Crystal, Space group, Case, Method, Remark, Substitutional energy [eV]
ScAuSnS₂Se, "Cmcm, no. 63", "point defect Ag_Au, 1-in-6 replacement", DFT (PBEsol), -, 0.0
SbAsS3, Pnma, "Br substituting for S (2-fold site), 1 in 24", HSE06+D3(BJ), doubtful, 0.5
MgScAg₂F₇, "Imm2, no. 44", "point defect O_F (site 1 of 6), 1-in-28 replacement", hybrid DFT (HSE06), -, 3.9
Pd4Ag5Sn3, P3m1, "As substituting for Sn (next to 6 Ag and 6 Sn), 1 in 12", PET-OMat-S (machine-learned potential), -, 0.2
Ta₃Nb₄, "I4/mmm, no. 139", "point defect Mo_Ta (site 1 of 2), 1-in-15 replacement", r2SCAN+SOC, doubtful: it includes the strain energy of another functional's geometry, -0.3
Ba2Pd4SbBi3, C222, "Si substituting for Bi (4-fold site), 1 in 9", SevenNet-l3i5 (machine-learned potential), -, -0.2
Y3Sc2InN6, Cm, "O substituting for N (next to 2 In, 3 Sc and 1 Y), 1 in 12", r2SCAN+D3(BJ), -, -2.7
L10 NiPt, P4/mmm, "Cr substituting for Ni, 1 in 16", MACE-MPA-0 (machine-learned potential), -, -0.5
Ba₂SrS₃, "P3̄m1, no. 164", "point defect Ca_Ba, 1-in-18 replacement", hybrid DFT (HSE06), doubtful: it includes the strain energy of another functional's geometry, 0.4
1T-titanium(IV) selenide, -, "point defect Mo_Ti, 1-in-9 replacement", mBEEF, doubtful: it includes the strain energy of another functional's geometry, 2.6
Rb₂LiAs, "Cmcm, no. 63", "point defect Cd_Li, 1-in-8 replacement", hybrid DFT (HSE06), doubtful: it includes the strain energy of another functional's geometry, 1.0
HfV₃Al₂C₂, "P3m1, no. 156", "point defect Ti_V (site 3 of 3), 1-in-12 replacement", PET-MAD-S 1.6 (machine-learned potential), -, -0.6